Simulation summary

- MgNiAs [Pnma]: r²SCAN PDOS(EF) of nickel 3d orbitals per eV per atom of Ni 0.71, PDOS(EF) of arsenic 4s orbitals per eV per atom of As 0.036, PDOS(EF) of arsenic 4p orbitals per eV per atom of As 0.49